First-principles data

Formula, Case, Functional, Nearest-neighbour O_ads–Ir_surf distance [Å], Nearest-neighbour C_ads–Ir_surf distance [Å], Longest O–C bond in the adsorbed species [Å], Longest C-C bond length in the adsorbate [Å], Longest C–F bond in the adsorbed species [Å]
Hhfac adsorbed on Ir(211), Hhfac: hexafluoroacetylacetone (enol), rev-vdW-DF2, 2.08, 2.13, 1.36, 1.53, 1.37